According to PBEsol, BaSrZr₂O₆ (space group Amm2) (+3% equibiaxial strain in (001)) has a longest center-to-vertex distance in the Zr coordination polyhedron of 2.174 Å and a lattice strain perpendicular to the (001) planes of -2.186 %.
At the PBEsol level, Zr₃MoN₄ (space group Cmmm) (3 GPa) shows a longest center-to-vertex distance in the Zr coordination polyhedron of 2.236 Å and a volumetric strain of -1.026 %.
At the PBE level, ZrO₂ (space group Pca2₁) shows a longest center-to-vertex distance in the Zr coordination polyhedron of 2.295 Å.
At the r²SCAN level, CaZrO₃ (space group Cm) (-0.8% equibiaxial strain in (010)) shows a longest center-to-vertex distance in the Zr coordination polyhedron of 2.273 Å and a lattice strain perpendicular to the (010) planes of 0.822 %.
According to r²SCAN+D3(BJ), Hf₃ZrS₅Se₃ (space group Cm) (-1% equibiaxial strain in (100)) has a longest center-to-vertex distance in the Zr coordination polyhedron of 2.678 Å and a lattice strain perpendicular to the (100) planes of 0.430 %.
According to PBEsol, ZrNiGe₂ (space group Pmn2₁) (+2% equibiaxial strain in (010)) has a longest center-to-vertex distance in the Zr coordination polyhedron of 3.095 Å and a lattice strain perpendicular to the (010) planes of -2.082 %.
According to PBEsol, HfZrNi₂Al₂ (space group Amm2) has a longest center-to-vertex distance in the Zr coordination polyhedron of 2.994 Å.
According to LDA, Hf3ZrO8 (space group Pmm2) (-1% uniaxial strain along [001]) has a longest center-to-vertex distance in the Zr coordination polyhedron of 2.314 Å and a mean transverse normal strain of 0.123 %.
According to PBEsol, MgLa₂ZrO₆ (space group P2₁/c) (-0.75% strain applied along the [100] axis) has a longest center-to-vertex distance in the Zr coordination polyhedron of 2.094 Å and a mean transverse normal strain of 0.250 %.
According to PBEsol, ZrTi₉Ge₆ (space group Amm2) (-1.6% equibiaxial strain in (010)) has a longest center-to-vertex distance in the Zr coordination polyhedron of 3.245 Å and a lattice strain perpendicular to the (010) planes of 1.021 %.
At the PBEsol level, Nb₃ZrCN₃ (space group Pm) (-2.4% equibiaxial strain in (001)) shows a longest center-to-vertex distance in the Zr coordination polyhedron of 2.254 Å and a lattice strain perpendicular to the (001) planes of 1.302 %.
According to PBEsol, Cr₄ZrMo₃N₈ (space group Cm) (-3.6% strain applied along the [010] axis) has a longest center-to-vertex distance in the Zr coordination polyhedron of 2.277 Å and a mean transverse normal strain of 0.901 %.